Relaxed structures from a DFT study of interstitial O near the interface of SiO2 on Si3N4

They can include metastable forms and reference structures, such as a clean host or a free molecule. Learned potentials proposed many of the starting structures, and made any amorphous part.

A periodic cell (H11N81O76Si97), relaxed in r2SCAN:
265
Lattice="11.3 0 0 0 11.3 0 0.0291 0.0511 25.4063" pbc="T T T"
O 6.214 10.19 0.076
N 10.55 7.795 0.234
Si 6.786 8.664 0.199
O 10.545 10.556 0.336
O 9 5.77 0.422
Si 3.165 9.682 0.362
Si 9.608 2.267 0.629
O 4.928 5.914 0.744
O 11.079 2.955 0.799
N 1.82 7.619 0.832
N 4.263 8.406 0.781
Si 1.162 2.063 1.011
Si 6.09 4.83 1.067
N 3.685 11.161 1.079
N 8.29 3.123 1.245
N 1.771 9.059 1.151
Si 5.438 10.966 1.229
Si 3.418 3.998 1.309
Si 9.951 6.647 1.399
N 6.206 1.099 1.557
O 2.491 2.704 1.68
N 5.018 3.587 1.722
N 9.233 0.894 1.788
N 6.619 8.003 1.812
Si 10.604 11.175 1.87
Si 7.734 1.629 2.02
N 11.267 5.699 2.004
Si 1.529 6.495 2.099
N 0.66 0.954 2.2
N 2.669 5.187 2.29
N 7.08 5.318 2.408
Si 5.035 8.466 2.367
Si 5.475 2.218 2.688
Si 8.03 3.93 2.754
Si 1.257 9.289 2.782
N 5.18 10.115 2.768
Si 7.365 6.959 2.944
N 9.121 7.141 2.893
N 10.928 9.872 2.915
Si 3.731 11.075 2.886
H 10.22 9.151 3.014
N 7.054 2.587 3.36
Si 10.995 4.705 3.415
N 1.404 7.703 3.368
H 3.573 7.004 3.513
N 4.277 1.323 3.61
N 2.365 10.317 3.587
N 0.886 3.514 3.701
N 9.497 3.92 3.674
N 4.395 7.556 3.696
Si 0.703 1.781 3.824
Si 2.378 4.366 3.803
H 9.689 1.817 4.031
N 10.469 1.356 4.469
Si 9.633 6.742 4.534
N 6.807 7.414 4.581
N 11.128 6.01 4.68
N 2.394 5.737 4.775
N 1.932 1.247 4.947
N 3.449 3.603 4.925
Si 1.285 6.956 4.891
Si 3.516 1.94 5.087
N 8.415 5.572 5.11
H 7.394 2.482 5.192
Si 5.225 7.261 5.171
Si 1.893 10.821 5.169
Si 9.033 4.038 5.418
N 0.328 10.453 5.695
Si 10.284 0.353 5.788
N 9.249 7.805 5.844
N 8.061 2.727 5.933
Si 7.769 6.866 5.92
Si 3.311 5.019 5.963
N 4.864 5.709 6.037
H 10.857 4.983 6.347
N 1.821 7.734 6.342
N 3.064 10.179 6.277
N 8.923 10.71 6.274
H 5.551 10.727 6.378
N 10.17 4.294 6.633
N 5.053 8.316 6.581
N 4.172 1.587 6.669
Si 3.345 8.561 6.865
Si 9.283 9.106 6.895
Si 4.292 11.178 6.959
N 10.723 0.88 7.334
N 2.304 5.18 7.4
Si 5.798 5.295 7.439
N 7.004 6.583 7.405
Si 0.335 10.66 7.404
Si 7.474 2.509 7.534
N 6.069 3.565 7.639
N 7.692 9.192 7.749
Si 1.86 6.797 7.824
Si 7.986 10.925 7.752
N 6.798 0.891 7.913
Si 6.33 8.162 7.869
N 10.744 9.297 7.966
Si 4.681 2.577 8.093
N 1.622 0.225 8.162
Si 10.25 3.811 8.233
N 0.588 3.179 8.271
Si 0.53 1.517 8.425
N 3.2 7.697 8.39
N 8.922 2.734 8.505
Si 1.964 4.068 8.648
N 4.226 10.875 8.69
N 3.268 3.089 8.9
N 4.932 5.544 8.877
N 0.592 6.957 8.987
Si 5.673 0.393 9.243
N 8.878 11.196 9.198
Si 0.231 8.615 9.314
Si 2.6 10.98 9.439
Si 4.335 7.012 9.484
N 5.644 8.155 9.49
Si 9.405 1.494 9.604
N 10.223 4.862 9.59
H 5.309 4.971 9.624
N 5.117 1.885 9.718
N 1.693 9.56 9.873
N 11.092 1.296 9.99
H 9.357 4.867 10.109
N 1.714 4.83 10.186
Si 0.247 5.734 10.228
N 6.47 10.669 10.311
Si 3.581 2.3 10.434
N 2.427 0.994 10.684
Si 8.057 11.2 10.689
N 10.904 8.694 10.908
Si 5.878 9.156 10.862
N 8.442 1.602 11.004
N 3.884 6.486 11.067
H 8.802 7.051 11.054
Si 0.658 0.869 11.39
Si 2.936 5.017 11.374
Si 1.181 9.215 11.475
N 3.677 3.471 11.735
Si 9.98 7.543 11.782
N 11.166 6.248 11.859
O 7.059 8.751 11.937
N 4.477 9.182 11.931
N 8.719 10.766 12.239
Si 3.773 7.643 12.337
N 0.959 10.678 12.29
N 2.04 8.01 12.411
Si 9.092 1.18 12.511
N 10.793 1.6 12.616
O 2.236 5.407 12.801
O 5.614 4.737 12.945
Si 1.155 6.607 12.949
Si 7.459 9.941 13.013
N 6.105 11.064 13.057
Si 4.54 3.531 13.278
N 9.634 8.162 13.338
Si 4.622 10.25 13.339
H 10.199 8.983 13.537
O 5.428 2.24 13.615
O 3.266 11.122 13.556
O 8.062 1.635 13.708
N 4.668 7.055 13.77
Si 1.701 10.732 13.822
Si 6.021 5.962 13.922
O 7.472 6.749 13.895
Si 6.527 1.143 13.986
Si 0.129 1.878 14.154
O 1.238 3.044 14.192
O 0.844 6.86 14.531
Si 8.435 7.929 14.534
O 0.896 0.536 14.648
O 3.623 3.725 14.651
O 1.515 9.407 14.701
N 7.602 9.436 14.658
N 4.87 9.548 14.919
O 10.291 2.203 15.233
O 6.209 5.157 15.33
Si 4.532 7.92 15.261
Si 2.271 3.241 15.442
O 6.413 0.522 15.498
Si 1.538 7.997 15.477
Si 6.324 10.176 15.637
O 3.064 7.624 15.85
O 9.137 7.72 15.973
O 2.442 1.804 16.242
O 5.652 7.4 16.341
O 1.532 4.292 16.49
Si 6.336 5.964 16.723
Si 10.262 1.945 16.823
O 10.5 5.711 16.837
O 0.82 8.171 16.904
O 8.767 1.481 17.146
Si 9.317 6.733 17.241
O 6.252 9.908 17.241
O 0.097 0.893 17.266
O 7.828 6.069 17.349
Si 1.704 0.818 17.368
Si 0.217 4.603 17.439
O 1.977 10.492 17.5
O 10.6 3.293 17.619
O 5.448 5.142 17.753
Si 1.232 9.17 18.129
O 4.677 2.754 18.238
Si 7.963 1.766 18.509
O 7.264 3.227 18.484
O 4.399 0.096 18.625
Si 5.865 10.721 18.591
O 6.832 0.678 18.721
O 2.288 1.498 18.722
Si 5.782 3.865 18.671
O 9.694 7.44 18.665
O 11.111 9.639 18.76
O 0.593 5.07 18.928
Si 3.875 1.581 19.027
O 2.093 8.283 19.221
Si 9.983 8.78 19.548
O 9.017 1.517 19.697
O 8.552 9.5 19.749
O 6.024 9.797 19.918
O 5.733 4.504 20.15
O 3.849 6.445 20.3
Si 0.81 4.839 20.515
Si 2.518 7.37 20.523
O 4.083 2.031 20.559
O 1.952 3.686 20.587
Si 7.363 9.762 20.838
O 1.359 6.309 21.002
Si 4.852 5.444 21.121
O 10.589 8.69 21.066
Si 8.945 0.946 21.207
O 10.749 4.373 21.329
Si 3.173 3.037 21.442
O 10.253 0.042 21.483
O 7.675 11.241 21.482
O 2.869 8.403 21.739
O 4.051 4.315 21.996
O 5.812 6.344 22.046
O 7.236 8.598 21.962
O 8.923 2.335 22.051
Si 10.819 9.958 22.09
O 1.101 10.262 22.323
O 2.605 1.978 22.535
Si 10.056 3.422 22.491
Si 6.8 7.315 22.881
Si 2.102 9.154 22.944
O 11.228 2.45 23.044
O 1.754 4.185 23.222
O 8.116 6.466 23.334
Si 1.46 2.573 23.491
O 10.052 9.573 23.453
O 1.067 8.096 23.603
O 9.341 4.264 23.694
O 3.489 6.524 24.048
O 3.054 9.729 24.127
Si 2.448 5.246 24.225
N 6.046 7.763 24.354
Si 8.338 5.299 24.456
H 9.455 1.782 24.691
O 1.046 5.802 24.827
O 1.611 1.782 24.892
O 6.884 4.761 25.003
Si 0.759 7.381 24.989
Si 9.904 9.303 25.034
O 3.271 4.22 25.138
Si 4.617 7.159 25.101
O 8.359 9.006 25.32

A periodic cell (H11N81O76Si97), relaxed in r2SCAN:
265
Lattice="11.3 0 0 0 11.3 0 0.0291 0.0511 25.4063" pbc="T T T"
Si 1.031 8.069 0.038
O 6.312 10.203 0.133
Si 6.864 8.677 0.234
O 9.043 5.902 0.348
Si 3.208 9.815 0.308
O 10.486 10.639 0.327
N 1.863 6.674 0.458
N 10.707 7.932 0.46
Si 9.6 2.255 0.636
O 11.099 2.896 0.746
O 4.967 5.983 0.756
N 4.199 8.459 0.81
N 1.667 9.396 0.914
Si 1.155 1.973 0.98
Si 6.099 4.862 1.056
N 3.785 11.224 1.083
N 8.323 3.149 1.28
Si 3.419 3.914 1.264
Si 5.516 10.979 1.273
Si 10.016 6.649 1.404
N 6.262 1.115 1.592
O 2.521 2.597 1.557
N 5.04 3.574 1.649
N 9.245 0.91 1.839
N 6.62 8.022 1.826
Si 10.603 11.17 1.896
N 11.227 5.55 1.993
Si 1.536 6.217 2.021
Si 7.766 1.662 2.076
N 0.665 0.928 2.216
N 2.717 5.017 2.35
N 7.092 5.337 2.402
Si 5.033 8.491 2.379
Si 1.304 9.27 2.61
Si 5.492 2.24 2.679
Si 8.036 3.957 2.778
N 5.215 10.132 2.8
Si 7.386 6.972 2.941
N 9.145 7.131 2.892
N 10.971 9.825 2.875
Si 3.761 11.092 2.878
H 10.27 9.1 2.982
N 1.465 7.618 3.126
N 7.045 2.634 3.386
Si 10.989 4.651 3.444
H 3.598 6.987 3.48
N 2.399 10.251 3.522
N 4.288 1.348 3.606
N 0.889 3.463 3.728
N 9.494 3.886 3.716
N 4.403 7.554 3.691
Si 0.712 1.737 3.825
Si 2.389 4.291 3.857
H 9.719 1.869 4.077
N 10.473 1.318 4.455
Si 9.651 6.74 4.53
N 11.158 6.024 4.641
N 6.824 7.412 4.579
N 2.411 5.715 4.748
Si 1.33 6.963 4.758
N 1.958 1.188 4.916
N 3.436 3.569 5.002
Si 3.526 1.907 5.106
N 8.431 5.571 5.11
Si 1.904 10.761 5.112
H 7.394 2.495 5.202
Si 5.241 7.249 5.16
Si 9.031 4.035 5.441
N 0.337 10.431 5.671
Si 10.289 0.33 5.779
N 9.266 7.796 5.845
N 8.063 2.723 5.947
Si 7.784 6.865 5.92
Si 3.31 5.026 5.971
N 4.871 5.701 6.023
N 1.844 7.732 6.244
N 3.08 10.167 6.242
N 8.925 10.698 6.27
H 10.863 4.998 6.357
H 5.563 10.703 6.394
N 10.18 4.303 6.639
N 5.066 8.305 6.566
N 4.184 1.558 6.679
Si 3.355 8.549 6.816
Si 9.296 9.099 6.895
Si 4.297 11.153 6.96
N 10.741 0.867 7.315
N 2.285 5.19 7.384
Si 5.8 5.29 7.431
N 7.01 6.573 7.401
Si 0.361 10.652 7.38
Si 7.475 2.502 7.543
N 6.07 3.56 7.644
N 7.7 9.18 7.748
Si 7.989 10.914 7.749
Si 1.832 6.812 7.762
N 6.803 0.884 7.916
Si 6.333 8.154 7.861
N 10.762 9.299 7.952
Si 4.682 2.568 8.089
N 1.637 0.218 8.151
Si 10.259 3.805 8.235
N 0.594 3.169 8.267
N 3.176 7.704 8.341
Si 0.539 1.506 8.414
N 8.932 2.725 8.501
Si 1.963 4.074 8.636
N 4.228 10.857 8.69
N 3.271 3.098 8.888
N 4.912 5.552 8.852
N 0.584 6.963 8.955
Si 5.673 0.384 9.238
N 8.886 11.184 9.191
Si 0.237 8.618 9.306
Si 2.605 10.973 9.436
Si 4.307 7.022 9.453
N 5.626 8.155 9.473
Si 9.411 1.482 9.597
N 10.226 4.862 9.585
H 5.28 4.985 9.608
N 5.109 1.874 9.711
N 1.698 9.555 9.872
N 11.097 1.286 9.978
H 9.362 4.863 10.108
N 1.71 4.835 10.172
Si 0.247 5.743 10.211
N 6.474 10.659 10.301
Si 3.576 2.302 10.424
N 2.426 0.994 10.675
Si 8.06 11.191 10.681
Si 5.872 9.15 10.849
N 10.903 8.696 10.897
N 8.442 1.593 10.992
N 3.868 6.496 11.043
H 8.799 7.054 11.042
Si 0.657 0.868 11.382
Si 2.929 5.023 11.361
Si 1.178 9.217 11.471
N 3.67 3.477 11.723
N 11.167 6.255 11.844
Si 9.976 7.546 11.772
O 7.051 8.746 11.928
N 4.47 9.184 11.916
N 8.714 10.762 12.234
Si 3.767 7.644 12.324
N 0.954 10.68 12.284
N 2.037 8.015 12.408
Si 9.087 1.178 12.502
N 10.789 1.601 12.606
O 2.232 5.413 12.79
O 5.606 4.738 12.94
Si 1.151 6.612 12.943
Si 7.449 9.94 13.004
N 6.096 11.066 13.041
Si 4.528 3.535 13.27
N 9.625 8.162 13.329
Si 4.614 10.251 13.324
H 10.19 8.982 13.529
O 3.261 11.126 13.543
O 5.414 2.241 13.603
O 8.05 1.639 13.691
N 4.66 7.056 13.758
Si 1.698 10.739 13.815
Si 6.013 5.962 13.92
O 7.464 6.748 13.898
Si 6.515 1.146 13.97
Si 0.12 1.883 14.146
O 1.213 3.063 14.197
O 0.836 6.868 14.524
Si 8.425 7.935 14.528
O 0.9 0.549 14.639
O 3.608 3.73 14.64
N 7.588 9.439 14.648
O 1.508 9.415 14.696
N 4.858 9.548 14.904
O 10.268 2.187 15.216
O 6.193 5.157 15.329
Si 4.523 7.921 15.251
Si 2.255 3.258 15.44
O 6.401 0.526 15.482
Si 1.529 8.005 15.472
Si 6.307 10.182 15.626
O 3.055 7.626 15.839
O 9.129 7.745 15.969
O 2.429 1.825 16.245
O 5.64 7.4 16.334
O 1.524 4.315 16.488
Si 6.329 5.966 16.722
Si 10.243 1.956 16.81
O 10.494 5.739 16.819
O 0.817 8.188 16.902
O 8.745 1.508 17.143
Si 9.31 6.755 17.235
O 6.216 9.922 17.23
O 0.083 0.913 17.263
O 7.825 6.082 17.337
Si 1.691 0.84 17.371
Si 0.199 4.623 17.425
O 1.966 10.514 17.498
O 10.579 3.314 17.585
O 5.461 5.142 17.765
Si 1.225 9.19 18.128
O 4.674 2.772 18.288
Si 7.958 1.767 18.522
O 7.264 3.232 18.549
Si 5.841 10.735 18.584
O 4.38 0.119 18.652
O 6.821 0.682 18.71
O 2.27 1.519 18.727
Si 5.782 3.884 18.715
O 9.684 7.46 18.662
O 11.103 9.658 18.759
O 0.542 5.084 18.923
Si 3.853 1.602 19.061
O 2.084 8.309 19.225
Si 9.976 8.799 19.549
O 9.03 1.47 19.687
O 8.548 9.524 19.748
O 6.009 9.794 19.899
O 5.717 4.547 20.181
O 3.819 6.47 20.323
Si 0.777 4.862 20.508
Si 2.484 7.391 20.533
O 4.031 2.043 20.6
O 1.94 3.731 20.557
Si 7.345 9.777 20.82
O 1.307 6.34 20.979
O 10.583 8.71 21.069
Si 8.912 0.945 21.212
Si 4.821 5.476 21.155
O 10.734 4.351 21.333
Si 3.128 3.087 21.454
O 7.629 11.257 21.469
O 10.203 11.339 21.564
O 2.829 8.425 21.749
O 8.847 2.362 22.009
O 4.016 4.341 22.012
O 7.231 8.623 21.951
O 5.785 6.389 22.068
Si 10.813 9.951 22.121
O 1.092 10.28 22.347
O 2.505 2.042 22.533
Si 9.995 3.419 22.478
Si 6.803 7.348 22.877
Si 2.164 9.235 22.969
O 11.094 2.378 23.076
O 1.655 4.095 23.195
O 8.117 6.479 23.284
Si 1.321 2.478 23.519
O 10.105 9.498 23.498
O 9.315 4.267 23.691
O 1.242 8.225 23.847
O 1.104 5.27 23.853
O 3.658 6.686 23.996
O 3.196 9.887 24.058
Si 8.353 5.348 24.432
N 6.124 7.827 24.382
Si 2.483 5.744 24.629
H 9.369 1.771 24.713
O 1.536 1.61 24.859
O 6.916 4.803 25.011
O 3.176 4.379 25.144
Si 4.704 7.259 25.128
Si 9.945 9.317 25.09
O 8.436 8.917 25.358

A periodic cell (H11N81O76Si97), relaxed in r2SCAN:
265
Lattice="11.3 0 0 0 11.3 0 0.0291 0.0511 25.4063" pbc="T T T"
O 8.531 6.397 0.087
O 6.17 10.117 0.088
Si 6.88 8.654 0.207
N 10.633 7.97 0.338
Si 3.195 9.697 0.317
O 10.619 10.689 0.286
N 1.713 6.45 0.357
Si 9.61 2.205 0.647
O 5.049 5.903 0.767
N 4.163 8.325 0.822
O 11.079 2.84 0.879
N 1.658 9.229 0.89
Si 6.155 4.747 1.043
Si 1.179 1.989 1.055
O 10.457 5.337 1.107
Si 9.701 6.785 1.144
N 3.741 11.127 1.104
N 8.308 3.065 1.288
Si 3.508 3.826 1.337
Si 5.478 10.902 1.28
N 6.281 1.002 1.629
O 2.546 2.57 1.704
N 5.117 3.472 1.697
N 9.266 0.829 1.813
N 6.632 7.973 1.798
Si 10.658 11.137 1.889
Si 1.612 6.099 1.994
Si 7.788 1.565 2.086
N 0.162 5.176 2.092
N 0.725 0.868 2.243
N 2.854 4.982 2.397
N 7.152 5.26 2.381
Si 5.03 8.4 2.364
Si 1.299 9.156 2.586
Si 5.537 2.134 2.726
Si 8.077 3.872 2.792
N 9.148 7.119 2.811
N 10.978 9.752 2.835
N 5.194 10.036 2.8
Si 7.381 6.911 2.919
H 10.25 9.051 2.92
Si 3.745 10.996 2.896
N 1.462 7.504 3.089
N 7.092 2.533 3.415
H 3.703 6.783 3.438
N 2.385 10.136 3.527
N 4.316 1.248 3.635
Si 11.046 4.497 3.588
N 4.412 7.459 3.681
N 9.524 3.779 3.759
Si 0.769 1.64 3.867
N 0.965 3.356 3.886
Si 2.457 4.208 3.879
H 9.787 1.857 4.098
N 10.503 1.234 4.442
Si 9.674 6.704 4.448
N 6.835 7.368 4.555
N 11.168 5.964 4.652
Si 1.357 6.881 4.745
N 2.427 5.629 4.77
N 2.008 1.081 4.944
N 3.507 3.496 5.028
N 8.447 5.54 5.031
Si 3.563 1.828 5.129
Si 1.92 10.661 5.12
H 7.443 2.42 5.198
Si 5.259 7.186 5.152
Si 9.018 4.013 5.463
N 0.345 10.364 5.677
Si 10.302 0.269 5.774
N 9.29 7.759 5.788
Si 7.814 6.824 5.881
N 8.077 2.686 5.963
Si 3.34 4.96 5.991
N 4.897 5.646 6.025
N 1.868 7.668 6.23
N 3.098 10.097 6.258
N 8.935 10.65 6.266
H 10.716 5.134 6.447
H 5.577 10.633 6.433
N 5.09 8.241 6.56
N 4.208 1.492 6.705
N 10.098 4.373 6.705
Si 3.379 8.482 6.811
Si 9.317 9.046 6.867
Si 4.307 11.089 6.986
N 10.751 0.821 7.307
N 2.314 5.146 7.401
Si 5.83 5.242 7.429
N 7.05 6.519 7.372
Si 0.375 10.608 7.384
Si 7.484 2.454 7.553
N 6.081 3.511 7.653
N 7.729 9.121 7.739
Si 1.846 6.765 7.762
Si 8.01 10.859 7.753
N 6.824 0.834 7.926
Si 6.365 8.095 7.85
N 10.774 9.25 7.946
N 1.648 0.187 8.15
Si 4.69 2.523 8.099
N 0.586 3.145 8.246
Si 10.249 3.785 8.264
N 3.189 7.66 8.341
Si 0.545 1.477 8.398
N 8.944 2.683 8.506
Si 1.965 4.034 8.642
N 4.237 10.812 8.715
N 3.274 3.055 8.891
N 4.948 5.518 8.854
N 0.594 6.919 8.957
Si 5.686 0.346 9.246
N 8.911 11.133 9.193
Si 0.243 8.577 9.306
Si 4.328 6.986 9.448
Si 2.61 10.943 9.442
N 5.652 8.114 9.466
Si 9.425 1.438 9.59
N 10.226 4.826 9.625
H 5.322 4.958 9.613
N 5.118 1.836 9.721
N 1.698 9.525 9.871
N 11.11 1.262 9.967
N 1.712 4.794 10.181
H 9.387 4.782 10.184
Si 0.254 5.712 10.226
N 6.497 10.62 10.297
Si 3.585 2.272 10.43
N 2.431 0.969 10.68
Si 8.08 11.152 10.68
Si 5.885 9.118 10.843
N 10.902 8.666 10.896
N 8.452 1.557 10.98
N 3.873 6.478 11.038
H 8.797 7.025 11.067
Si 0.664 0.853 11.374
Si 2.936 5.004 11.359
Si 1.172 9.2 11.47
N 3.683 3.462 11.72
Si 9.977 7.525 11.785
N 11.173 6.236 11.858
O 7.05 8.731 11.944
N 4.475 9.173 11.901
N 8.721 10.742 12.244
Si 3.768 7.636 12.313
N 0.945 10.666 12.28
N 2.041 8.003 12.402
Si 9.094 1.161 12.495
N 10.795 1.595 12.594
O 2.244 5.404 12.789
O 5.614 4.748 12.939
Si 1.162 6.603 12.946
Si 7.438 9.941 13.006
N 6.093 11.074 13.023
Si 4.537 3.543 13.264
N 9.627 8.156 13.34
Si 4.614 10.256 13.302
H 10.198 8.974 13.533
O 3.267 11.143 13.507
O 5.42 2.253 13.607
O 8.053 1.636 13.674
N 4.657 7.063 13.756
Si 1.708 10.755 13.799
Si 6.012 5.973 13.921
O 7.464 6.759 13.908
Si 6.518 1.151 13.957
Si 0.121 1.898 14.133
O 1.192 3.1 14.19
O 0.851 6.877 14.526
Si 8.416 7.955 14.533
O 0.926 0.576 14.627
O 3.606 3.757 14.622
O 1.539 9.43 14.676
N 7.567 9.454 14.655
N 4.844 9.568 14.892
O 10.253 2.192 15.191
Si 4.519 7.94 15.242
O 6.189 5.176 15.335
Si 2.245 3.317 15.42
O 6.397 0.542 15.472
Si 1.538 8.026 15.462
Si 6.283 10.204 15.637
O 3.058 7.639 15.85
O 9.108 7.803 15.983
O 2.416 1.899 16.244
O 5.657 7.442 16.316
O 1.526 4.393 16.456
Si 6.332 6.005 16.714
Si 10.223 2.026 16.791
O 10.5 5.825 16.813
O 0.799 8.258 16.87
O 8.725 1.609 17.157
Si 9.3 6.815 17.243
O 0.062 0.992 17.263
O 7.825 6.116 17.339
O 6.149 9.992 17.251
Si 1.669 0.927 17.365
Si 0.204 4.698 17.395
O 10.571 3.399 17.53
O 1.944 10.604 17.467
O 5.44 5.205 17.755
Si 1.167 9.296 18.076
O 4.645 2.858 18.349
Si 7.947 1.861 18.542
O 7.237 3.318 18.583
Si 5.818 10.828 18.608
O 4.361 0.221 18.721
O 6.822 0.759 18.705
O 2.231 1.608 18.729
Si 5.76 3.974 18.734
O 9.661 7.531 18.668
O 11.031 9.76 18.675
O 0.556 5.139 18.896
Si 3.802 1.697 19.108
O 2.004 8.454 19.203
Si 9.951 8.894 19.521
O 9.023 1.603 19.712
O 8.527 9.613 19.749
O 6.005 9.916 19.941
O 3.689 6.542 20.109
O 5.681 4.683 20.181
Si 0.687 4.999 20.5
Si 2.41 7.493 20.461
O 3.911 2.165 20.649
O 1.796 3.838 20.701
Si 7.353 9.902 20.845
O 1.219 6.479 20.943
Si 4.719 5.671 21.029
O 10.602 8.824 21.02
Si 8.968 1.066 21.238
O 10.622 4.559 21.307
O 7.686 0.073 21.492
O 10.273 0.158 21.543
Si 3.09 3.276 21.489
O 2.839 8.445 21.714
O 5.552 6.735 21.886
O 3.923 4.593 21.954
O 7.237 8.764 21.993
O 8.935 2.46 22.074
Si 10.84 10.046 22.092
O 1.12 10.292 22.37
Si 10.02 3.6 22.509
O 2.619 2.463 22.775
Si 6.686 7.443 22.776
O 7.855 6.334 22.98
Si 2.161 9.201 22.965
O 11.242 2.706 23.066
O 10.076 9.596 23.442
Si 1.397 2.936 23.692
O 9.332 4.433 23.733
O 1.446 4.619 23.739
O 1.233 8.148 23.789
O 3.649 6.555 24.037
O 3.2 9.802 24.07
Si 8.162 5.416 24.288
N 6.125 7.783 24.365
Si 2.509 5.508 24.592
H 9.442 1.792 24.684
O 1.577 1.872 24.906
O 6.881 4.644 24.951
Si 9.952 9.433 25.036
Si 4.72 7.156 25.134
O 3.335 4.252 25.205
Si 1.013 7.984 25.381
O 8.419 9.173 25.386
